Relaxed structures from a DFT study of SiH2(NHtBu)2 adsorbed on Si(111), with one Cl on each top Si atom

They can include metastable forms and reference structures, such as a clean host or a free molecule. Learned potentials proposed many of the starting structures, and made any amorphous part.

A slab (C8Cl12H34N2Si73), relaxed in r2SCAN+rVV10 with the first 36 atoms held:
129
Lattice="13.3149 0 0 -6.6574 11.531 0 0 0 35" pbc="T T F"
H 4.439 0 5
H 11.096 0 5
H 1.11 1.922 5
H 7.767 1.922 5
H -2.219 3.844 5
H 4.439 3.844 5
H 1.11 5.766 5
H 7.767 5.766 5
H -2.219 7.688 5
H 4.439 7.688 5
H -5.548 9.61 5
H 1.11 9.61 5
Si 4.438 0 6.495
Si 11.096 0 6.495
Si 1.11 1.922 6.495
Si 7.767 1.922 6.495
Si -2.219 3.844 6.495
Si 4.438 3.844 6.495
Si 1.11 5.766 6.495
Si 7.767 5.766 6.495
Si -2.219 7.687 6.495
Si 4.438 7.687 6.495
Si -5.548 9.609 6.495
Si 1.11 9.609 6.495
Si 0 0 7.28
Si 6.657 0 7.28
Si 3.329 1.922 7.28
Si 9.986 1.922 7.28
Si 0 3.844 7.28
Si 6.657 3.844 7.28
Si -3.329 5.766 7.28
Si 3.329 5.766 7.28
Si 0 7.687 7.28
Si 6.657 7.687 7.28
Si -3.329 9.609 7.28
Si 3.329 9.609 7.28
Si -0.001 -0.001 9.629
Si 6.658 0.002 9.627
Si 3.328 1.922 9.63
Si 9.986 1.922 9.628
Si 0 3.843 9.629
Si 6.657 3.843 9.629
Si 3.329 5.765 9.629
Si 9.986 5.764 9.628
Si 0 7.686 9.627
Si 6.655 7.686 9.628
Si -3.33 9.61 9.627
Si 3.328 9.609 9.629
Si 2.218 0 10.416
Si 8.877 0.001 10.415
Si -1.11 1.922 10.415
Si 5.547 1.922 10.417
Si 2.219 3.845 10.417
Si 8.876 3.843 10.416
Si -1.11 5.765 10.414
Si 5.548 5.764 10.418
Si 2.219 7.685 10.414
Si 8.875 7.687 10.409
Si -1.108 9.611 10.406
Si 5.547 9.609 10.415
Si 2.219 -0.001 12.773
Si 8.877 0 12.77
Si -1.11 1.921 12.77
Si 5.547 1.921 12.774
Si 2.218 3.845 12.773
Si 8.874 3.842 12.772
Si -1.112 5.766 12.769
Si 5.548 5.764 12.775
Si 2.219 7.686 12.769
Si 8.875 7.685 12.762
Si -1.106 9.612 12.756
Si 5.545 9.608 12.77
Si 11.095 0 13.542
Si 1.109 1.923 13.539
Si 7.766 1.92 13.545
Si -2.22 3.844 13.539
Si 4.438 3.842 13.545
Si 1.106 5.767 13.543
Si 7.769 5.766 13.542
Si -2.22 7.696 13.521
Si 4.437 7.686 13.542
Si 1.11 9.608 13.535
Si 7.766 9.605 13.534
Si -2.218 11.527 13.539
Cl 11.1 -0.001 15.604
Cl 1.106 1.93 15.603
Cl 7.764 1.917 15.606
Cl -2.218 3.845 15.603
Cl 4.436 3.833 15.608
Cl 1.1 5.767 15.609
Cl 7.781 5.772 15.604
Cl -2.213 7.721 15.585
Cl 4.434 7.685 15.604
Cl 1.1 9.604 15.595
Cl 7.762 9.592 15.599
Cl -2.215 11.498 15.603
H -3.124 5.925 17.583
H 1.98 0.047 17.668
H -3.349 9.662 17.887
H -0.659 7.284 17.971
H -0.307 9.814 18.15
H -0.871 4.976 18.227
H 4.213 0.991 18.344
C -3.308 6.199 18.623
H -3.926 7.1 18.637
N -1.25 7.57 18.736
H -5.54 10.458 18.739
C -4.876 11.325 18.712
N -2.943 9.861 18.792
Si -1.355 9.249 19.047
H 9.449 5.386 19.095
H 1.263 0.638 19.172
C -1.107 5.207 19.271
C 3.996 0.728 19.382
C -1.984 6.455 19.354
C -3.572 11.026 19.445
H -1.619 4.342 19.697
H -0.169 5.36 19.81
H 4.943 0.536 19.891
H 3.525 1.588 19.864
H -1.016 9.628 20.442
C -2.27 6.795 20.815
H -2.896 7.688 20.891
C -3.879 10.686 20.906
H -4.554 9.83 20.958
H -2.804 5.973 21.295
H 2.306 0.003 21.408
H -1.342 6.975 21.36
H -2.966 10.437 21.449

A slab (C8Cl12H34N2Si73), relaxed in r2SCAN+rVV10 with the first 36 atoms held:
129
Lattice="13.3149 0 0 -6.6574 11.531 0 0 0 35" pbc="T T F"
H 4.439 0 5
H 11.096 0 5
H 1.11 1.922 5
H 7.767 1.922 5
H -2.219 3.844 5
H 4.439 3.844 5
H 1.11 5.766 5
H 7.767 5.766 5
H -2.219 7.688 5
H 4.439 7.688 5
H -5.548 9.61 5
H 1.11 9.61 5
Si 4.438 0 6.495
Si 11.096 0 6.495
Si 1.11 1.922 6.495
Si 7.767 1.922 6.495
Si -2.219 3.844 6.495
Si 4.438 3.844 6.495
Si 1.11 5.766 6.495
Si 7.767 5.766 6.495
Si -2.219 7.687 6.495
Si 4.438 7.687 6.495
Si -5.548 9.609 6.495
Si 1.11 9.609 6.495
Si 0 0 7.28
Si 6.657 0 7.28
Si 3.329 1.922 7.28
Si 9.986 1.922 7.28
Si 0 3.844 7.28
Si 6.657 3.844 7.28
Si -3.329 5.766 7.28
Si 3.329 5.766 7.28
Si 0 7.687 7.28
Si 6.657 7.687 7.28
Si -3.329 9.609 7.28
Si 3.329 9.609 7.28
Si 6.658 0 9.629
Si 13.314 -0.001 9.627
Si 3.329 1.923 9.628
Si 9.985 1.921 9.629
Si 0 3.844 9.629
Si 6.656 3.844 9.628
Si -3.329 5.765 9.628
Si 3.329 5.766 9.629
Si 0 7.686 9.628
Si 6.657 7.686 9.629
Si -3.329 9.608 9.628
Si 3.327 9.608 9.629
Si 2.219 0.001 10.409
Si 8.877 -0.001 10.418
Si -1.11 1.921 10.413
Si 5.548 1.922 10.416
Si 2.22 3.845 10.413
Si 8.875 3.843 10.413
Si -1.11 5.766 10.415
Si 5.547 5.765 10.418
Si -4.438 7.686 10.413
Si 2.219 7.687 10.418
Si -1.109 9.608 10.414
Si 5.546 9.609 10.414
Si 2.22 -0.001 12.762
Si 5.548 1.921 12.771
Si 12.205 1.92 12.768
Si 2.22 3.845 12.767
Si 8.872 3.843 12.767
Si -1.11 5.767 12.771
Si 5.546 5.764 12.775
Si -4.438 7.685 12.767
Si 2.219 7.686 12.775
Si -1.109 9.606 12.768
Si 5.547 9.608 12.769
Si 2.22 11.53 12.775
Si 11.098 0 13.545
Si 1.111 1.922 13.53
Si 7.767 1.921 13.543
Si 4.437 3.841 13.545
Si 11.092 3.844 13.529
Si 1.109 5.763 13.544
Si 7.766 5.766 13.542
Si -2.221 7.688 13.544
Si 4.439 7.688 13.545
Si -5.546 9.609 13.529
Si 1.109 9.608 13.543
Si -2.22 11.528 13.533
Cl 11.107 0.002 15.611
Cl 1.118 1.931 15.595
Cl 7.769 1.923 15.606
Cl 4.43 3.832 15.607
Cl 11.077 3.846 15.594
Cl 1.103 5.753 15.606
Cl 7.768 5.768 15.603
Cl -2.227 7.697 15.607
Cl 4.442 7.694 15.606
Cl -5.553 9.622 15.588
Cl 1.107 9.609 15.605
Cl -2.231 11.518 15.595
H -0.309 3.752 17.685
H -0.572 1.308 17.756
H 2.44 0.776 17.88
H -3.954 9.796 18.092
H 6.659 10.44 18.09
H 10.751 2.706 18.324
H 4.101 1.009 18.437
H -2.275 10.02 18.605
N -0.321 1.282 18.735
C -0.021 3.703 18.738
C 3.065 0.9 18.767
H 1.065 3.597 18.784
C -3.309 9.957 18.959
H -0.303 4.648 19.209
H 2.758 1.819 19.269
Si 6.726 11.258 19.333
C -0.703 2.519 19.428
C 11.089 2.691 19.364
H -3.395 9.086 19.614
C -3.72 11.233 19.704
H 10.773 3.624 19.838
H 10.594 1.859 19.867
N -5.105 11.135 20.188
H 5.761 10.717 20.332
H -1.766 11.511 20.608
C -0.257 2.451 20.885
C -2.811 11.436 20.915
H 0.824 2.329 20.957
H -5.167 10.584 21.033
H 3.572 0.817 21.448
H -0.729 1.614 21.404
H -0.542 3.369 21.402
H -2.897 10.594 21.607

The free adsorbate (C8H22N2Si), relaxed in r2SCAN+rVV10:
33
C8H22N2Si
Si 1.386 0.448 -0.371
H 1.747 0.827 1.019
H 2.409 1.026 -1.291
C 1.611 -3.595 -0.161
C 0.744 -2.339 -0.099
C 0.422 -2.009 1.357
C -0.561 -2.574 -0.871
N 1.5 -1.227 -0.688
H 1.084 -4.453 0.261
H 1.865 -3.836 -1.197
H 2.539 -3.446 0.394
H -0.192 -1.107 1.425
H -0.135 -2.828 1.815
H 1.338 -1.848 1.928
H -1.117 -3.421 -0.46
H -0.348 -2.783 -1.922
H -1.191 -1.685 -0.817
H 2.044 -1.501 -1.492
C -1.135 1.927 1.496
C -0.845 2.215 0.021
C 0.062 3.445 -0.098
C -2.159 2.48 -0.709
N -0.217 1.03 -0.595
H -1.812 1.075 1.587
H -0.215 1.692 2.034
H -1.597 2.793 1.976
H 1.008 3.278 0.422
H 0.283 3.655 -1.146
H -0.41 4.326 0.341
H -2.813 1.608 -0.647
H -1.976 2.704 -1.763
H -2.68 3.332 -0.269
H -0.643 0.791 -1.479
